DFT results

Task: estimate the HSE06 hybrid DFT result for the C_O-Ga_Si complex in quartz (SiO2) in P3221, trigonal (charge 0, spin 1/2, about C1 symmetry, nucleus: O with 1 C at 1.38 Å and 1 Si at 1.64 Å, 1.38 Å from the atom with the most spin).
Answer: site-projected net spin of p character (PAW sphere) 0.091 electrons

Q: What does HSE06 hybrid DFT give for Fe_Hf in m-HfO2 (charge -2, spin 2, about C1 symmetry, nucleus: O with 2 Hf at 1.99 to 2.01 Å and 1 Fe at 2.15 Å, 2.15 Å from the atom with the most spin)?
A: The site-projected net spin of p character (PAW sphere) is 0.034 electrons.

Q: What does HSE06 hybrid DFT give for Cu on Ti's site in tetragonal SrTiO3 in I4/mcm (charge -2, spin 1/2, about C1 symmetry, nucleus: O with 1 Ti at 1.80 Å, 1 Cu at 2.07 Å and 4 Sr at 2.60 to 2.87 Å, 2.07 Å from the atom with the most spin) (remark: some of the distortion may be the host's own)?
A: The site-projected net spin of p character (PAW sphere) is 0.021 electrons.

Task: estimate the HSE06 hybrid DFT result for Cu on Hf's site in HfZrO4 in Pc (polar orthorhombic phase, Hf and Zr in alternate (001) planes, charge +1, spin 2, about C1 symmetry, nucleus: O with 2 Zr at 2.11 to 2.23 Å, 1 Hf at 2.21 Å and 1 Cu at 2.22 Å, 2.22 Å from the atom with the most spin) (remark: this charge is never the stable one; a lower, rearranged state exists).
Answer: site-projected net spin of p character (PAW sphere) 0.077 electrons

Task: estimate the HSE06 hybrid DFT result for O_i in beta-Si3N4 (charge +1, spin 1/2, about C1 symmetry, nucleus: N with 1 O at 1.30 Å and 2 Si at 1.80 Å, with the most spin).
Answer: site-projected net spin of p character (PAW sphere) 0.407 electrons

Task: estimate the HSE06 hybrid DFT result for the Va_Ga-H_i complex in indium gallium zinc oxide InGaZnO4 in P2/m, monoclinic (Ga and Zn ordered in rows, charge -1, spin 1/2, about C1 symmetry, nucleus: O with 1 Ga at 1.89 Å and 1 Zn at 2.00 Å, with the most spin) (remark: this charge is never the stable one).
Answer: site-projected net spin of p character (PAW sphere) 0.650 electrons

Q: What does HSE06 hybrid DFT give for the Si_Ga-Va_Ga complex in wurtzite GaN in P63mc, hexagonal (charge +1, spin 3/2, about C1 symmetry, nucleus: N with 3 Ga at 1.92 to 1.94 Å, 3.6 Å from the atom with the most spin, mean of 2 alike) (remark: a state with opposed spins is lower; the ground state is unsure)?
A: The site-projected net spin of p character (PAW sphere) is 0.546 electrons.

Task: estimate the HSE06 hybrid DFT result for Va_Ti in anatase TiO2 in I41/amd, tetragonal (charge 0, spin 1, about C1 symmetry, nucleus: O with 1 O at 1.21 Å and 2 Ti at 2.47 to 2.69 Å, 1.21 Å from the atom with the most spin) (remark: the state is in doubt).
Answer: site-projected net spin of p character (PAW sphere) 0.735 electrons

Q: What does HSE06 hybrid DFT give for the B_Si-H_i complex in sinoite (Si2N2O) (charge +1, spin 1/2, about C1 symmetry, nucleus: N with 1 B at 1.64 Å and 2 Si at 1.80 to 1.82 Å, with the most spin)?
A: The site-projected net spin of p character (PAW sphere) is 0.503 electrons.

Task: estimate the HSE06 hybrid DFT result for the Va_O-Va_Zr complex in m-ZrO2 (charge -1, spin 1/2, on the O site with 3 Zr at a mean 2.09 Å, about C1 symmetry, nucleus: O with 2 Zr at 1.93 to 2.00 Å, 2.82 Å from the atom with the most spin) (remark: this charge is never the stable one).
Answer: site-projected net spin of p character (PAW sphere) 0.023 electrons

Task: estimate the HSE06 hybrid DFT result for Ni on Zn's site in wurtzite ZnO in P63mc (charge +1, spin 3/2, about C3v symmetry, nucleus: O with 1 Ni at 1.87 Å and 3 Zn at 2.03 Å, 1.87 Å from the atom with the most spin, mean of 4 alike).
Answer: site-projected net spin of p character (PAW sphere) 0.169 electrons

Q: What does HSE06 hybrid DFT give for N on Al's site in wurtzite AlN in P63mc (charge -2, spin 1, about Cs symmetry, nucleus: N with 3 Al at 1.79 to 1.80 Å, 2.76 Å from the atom with the most spin, mean of 2 alike)?
A: The site-projected net spin of p character (PAW sphere) is 0.036 electrons.

Q: What does HSE06 hybrid DFT give for a vacancy of In next to a vacancy of O in bixbyite In2O3 in Ia-3 (charge 0, spin 1/2, on the In site with 6 O at a mean 2.19 Å, about C1 symmetry, nucleus: O with 3 In at 2.11 to 2.13 Å, 2.99 Å from the atom with the most spin) (remark: this charge is never the stable one)?
A: The site-projected net spin of p character (PAW sphere) is 0.023 electrons.

Q: What does HSE06 hybrid DFT give for C_La in hexagonal La2O3 in P-3m1, trigonal (charge +3, spin 1, about C1 symmetry, nucleus: O with 5 La at 2.70 to 2.79 Å and 2 O at 2.94 to 2.99 Å, with the most spin) (remark: a lower, rearranged state exists; not fully relaxed)?
A: The site-projected net spin of p character (PAW sphere) is 0.705 electrons.

Task: estimate the HSE06 hybrid DFT result for a vacancy of O in cubic Y2O3 in Ia-3 (charge +1, spin 1/2, about C1 symmetry, nucleus: O with 4 Y at 2.24 to 2.34 Å, 4.54 Å from the atom with the most spin).
Answer: site-projected net spin of p character (PAW sphere) 0.009 electrons

Q: What does HSE06 hybrid DFT give for Mg_Ga in β-Ga2O3 (charge +1, spin 1, on the Ga site with 6 O at a mean 2.00 Å, about C1 symmetry, nucleus: O with 3 Ga at 1.90 to 2.05 Å, 4.64 Å from the atom with the most spin)?
A: The site-projected net spin of p character (PAW sphere) is 0.338 electrons.

Task: estimate the HSE06 hybrid DFT result for the H_i-O_i complex in alpha-Al2O3 in R-3c, rhombohedral (charge 0, spin 1/2, about C1 symmetry, nucleus: O with 1 H at 1.00 Å and 2 Al at 1.82 to 1.95 Å, part of the defect, 1.86 Å from the atom with the most spin) (remark: this charge is never the stable one).
Answer: site-projected net spin of p character (PAW sphere) 0.315 electrons